Calculations on a Zn atom (bonded to 4 O; to 5 O without the defect; 3.69 Å from the defect) at an O vacancy with one H 2.1 Å away (charge +1; as H on metal; the missing O was bonded to 3 Ga; the metals nearest to the vacant site are Ga at 1.9 Å, Ga at 2.2 Å, Ga at 2.4 Å, Zn at 2.6 Å and Zn at 2.7 Å) in amorphous Ga-Zn-O with Ga:Zn = 1:2 with HSE06 on r2SCAN geometries (remark: such values missed their lab check; a learned potential made the glass) yield a quadrupole coupling C_Q of ⁶⁷Zn of 16.8 MHz.
Calculations on a Zn atom (bonded to 4 O; 3.66 Å from the defect) at an O vacancy holding one H (charge -1; as H on metal; the missing O was bonded to 1 Ga and 3 Zn; nearest metals Zn at 1.5 Å, Ga at 1.7 Å, Zn at 2.0 Å, Zn at 2.3 Å and Ga at 3.4 Å) in amorphous In-Ga-Zn oxide (In:Ga:Zn = 1:3:6) with LAK on r2SCAN geometries (remark: such values missed their lab check; a learned potential made the glass; metals trap two of the electrons, and in HSE06 such forms are almost never as stable as charge +1; the sign means little, as η is near 1) yield a quadrupole coupling C_Q of ⁶⁷Zn of 21.3 MHz.
With HSE06 on r2SCAN geometries, we obtain for a Zn atom (bonded to 4 O; 2.78 Å from the defect) at an O vacancy holding two H (charge +2; as one H on metal and a hydroxyl; the missing O was bonded to 3 In and 1 Zn; nearest metals In at 2.1 Å, In at 2.1 Å, Zn at 2.5 Å, In at 2.6 Å and Zn at 3.2 Å) in amorphous phase of In-Ga-Zn-O with 2:1:3 cation stoichiometry (remark: such values missed their lab check; a learned potential made the glass) a quadrupole coupling C_Q of ⁶⁷Zn of -21.6 MHz.
Calculations on a Zn atom (bonded to 4 O at 1.94 to 2.08 Å) in amorphous In-Zn-O with In:Zn = 1:2 (pristine, quenched model 5) with DFT-r2SCAN (remark: such values missed their lab check; a learned potential made the glass) yield a quadrupole coupling C_Q of ⁶⁷Zn of 20.9 MHz and a field-gradient asymmetry η of 0.83.
Calculations on a Zn atom (bonded to 4 O; to 5 O without the defect; 2.47 Å from the defect) at an O vacancy (charge 0; the missing O was bonded to 2 Ga and 2 Zn; nearest metals Ga at 1.5 Å, Ga at 1.6 Å, Zn at 2.5 Å, Zn at 2.8 Å and Zn at 3.3 Å) in amorphous In-Ga-Zn oxide (In:Ga:Zn = 1:1:4) with LAK on r2SCAN geometries (remark: such values missed their lab check; a learned potential made the glass; includes a lasting rearrangement of the glass) yield a quadrupole coupling C_Q of ⁶⁷Zn of -14.8 MHz.
With DFT-r2SCAN, we obtain for a Zn atom (with a share of the trapped electrons; neighbours O at 1.96 and 2.00 Å; H at 2.09 Å; nearest metal Zn at 2.46 Å; 1.55 Å from the defect) at an O vacancy holding one H (charge -1; as H on metal; the missing O was bonded to 4 Zn; nearest metals Zn at 1.6 Å, Zn at 1.8 Å, Zn at 2.1 Å, Zn at 2.3 Å and Zn at 3.1 Å) in amorphous Ga-Zn oxide (Ga:Zn = 1:5) (remark: such values missed their lab check; a learned potential made the glass; it may ionize in a larger cell; metals trap two of the electrons, and in HSE06 such forms are almost never as stable as charge +1) a quadrupole coupling C_Q of ⁶⁷Zn of 27.1 MHz and a field-gradient asymmetry η of 0.49.
Calculations on a Zn atom (bonded to 5 O at 1.92 to 2.46 Å) in amorphous In-Ga-Zn oxide (In:Ga:Zn = 3:2:1) (defect-free, quenched sample 4) with HSE06 on r2SCAN geometries (remark: such values missed their lab check; a learned potential made the glass) yield a quadrupole coupling C_Q of ⁶⁷Zn of -28.4 MHz.
Calculations on a Zn atom (bonded to 4 O; 3.79 Å from the defect) at an O vacancy with one H 4.2 Å away (charge -1; as H on metal; the missing O was bonded to 2 In and 2 Ga; the metals nearest to the vacant site are In at 1.6 Å, Zn at 1.8 Å, Ga at 1.9 Å, Ga at 3.1 Å and Ga at 3.6 Å) in amorphous phase of In-Ga-Zn-O with 2:3:1 cation stoichiometry with HSE06 on r2SCAN geometries (remark: such values missed their lab check; a learned potential made the glass; it may ionize in a larger cell; metals trap two of the electrons, and in HSE06 such forms are almost never as stable as charge +1; the sign means little, as η is near 1) yield a quadrupole coupling C_Q of ⁶⁷Zn of -13.7 MHz.
With HSE06 on r2SCAN geometries, we obtain for a Zn atom (bonded to 4 O at 1.90 to 2.05 Å) in amorphous phase of In-Ga-Zn-O with 1:1:2 cation stoichiometry (pristine, quenched model 8) (remark: such values missed their lab check; a learned potential made the glass) a quadrupole coupling C_Q of ⁶⁷Zn of 22.4 MHz.
Calculations on a Zn atom (bonded to 4 O; 3.48 Å from the defect) at an O vacancy holding one H (charge -1; as H on metal; the missing O was bonded to 1 In and 2 Zn; nearest metals Zn at 1.7 Å, In at 1.9 Å, Zn at 2.0 Å, Zn at 3.1 Å and Zn at 3.4 Å) in amorphous In-Zn-O with In:Zn = 1:1 with LAK on r2SCAN geometries (remark: such values missed their lab check; a learned potential made the glass; it may ionize in a larger cell; metals trap two of the electrons, and in HSE06 such forms are almost never as stable as charge +1) yield a quadrupole coupling C_Q of ⁶⁷Zn of 35.2 MHz.
Calculations on a Zn atom (bonded to 4 O; 3.88 Å from the defect) at an O vacancy holding one H (charge -1; as H on metal; the missing O was bonded to 3 Ga; nearest metals Ga at 1.2 Å, Ga at 1.8 Å, Ga at 2.8 Å, Ga at 2.9 Å and Zn at 3.5 Å) in amorphous Ga-Zn oxide (Ga:Zn = 2:1) with LAK on r2SCAN geometries (remark: such values missed their lab check; a learned potential made the glass; metals trap two of the electrons) yield a quadrupole coupling C_Q of ⁶⁷Zn of -19.0 MHz.
With LAK on r2SCAN geometries, we obtain for a Zn atom (bonded to 3 O and 1 H; to 4 O without the defect; 1.73 Å from the defect) at an O vacancy holding one H (charge -1; as H on metal; the missing O was bonded to 4 Zn; nearest metals Zn at 1.8 Å, Zn at 1.9 Å, Zn at 2.1 Å, Zn at 2.1 Å and Ga at 3.5 Å) in amorphous phase of In-Ga-Zn-O with 5:1:6 cation stoichiometry (remark: such values missed their lab check; a learned potential made the glass; it may ionize in a larger cell; metals trap two of the electrons, and in HSE06 such forms are almost never as stable as charge +1) a quadrupole coupling C_Q of ⁶⁷Zn of -18.3 MHz.